DFT results

Crystal & Symmetry & Case & Theory & Remark & Result & measured \\
\hline
manganese ditelluride (MnTe$_{2}$) & P6$_{3}$/mmc & - & LDA (VWN) & not the ground state & DOS near E$_{F}$ (about ±0.2 eV) 0.906 states/eV per atom; DOS spin polarization near E$_{F}$ -28.66 %; maximum local spin moment 3.202 Bohr magnetons & MnTe2 (cubic, Pa-3): ordered moment = 5 μB (for Mn, 4.2 K) \\
HfNb$_{2}$ & P$\bar{6}$2m & - & r2SCAN+rVV10 & - & DOS near E$_{F}$ (about ±0.2 eV) 1.390 states/eV per atom & - \\
Ge$_{2}$SSe$_{2}$Te & P3m1 & - & BEEF-vdW & - & DOS near E$_{F}$ (about ±0.2 eV) 0.453 states/eV per atom & - \\
Si$_{5}$CGe$_{4}$ & I$\bar{4}$m2 & at 12 GPa & r2SCAN+SOC & - & DOS near E$_{F}$ (about ±0.2 eV) 0.039 states/eV per atom & - \\